Computed values

| Formula | Symmetry | System | Method | Remark | Result |
|---|---|---|---|---|---|
| TaRu2Rh | P4/mmm, tetragonal | neutral Ta on the Rh site (TaRh), 32-atom supercell | r2SCAN | - | mean outward relaxation of the nearest neighbours around the defect 0.034 angstrom; greatest distance moved by any host atom 0.135 angstrom |
| Pd3Au2AgSn6 | C2/m, monoclinic | (100) surface, film thickness 13.2 Å | HISS | - | calculated VBM–CBM gap 0.00 eV |
| In5GaP5As | Pmm2, orthorhombic | neutral vacant P site (VP) (site 4 of 5), 24-site supercell, all Δμ = 0 relative to the elemental phases | WC | doubtful: it includes the strain energy of another functional's geometry | E_form 2.53 eV |
| LaRhPdSi2 | I-4m2 | neutral Pd vacancy, 25-atom cell, from the pure elements | r2SCAN+SOC | doubtful: it includes the strain energy of another functional's geometry | E_form 2.06 eV |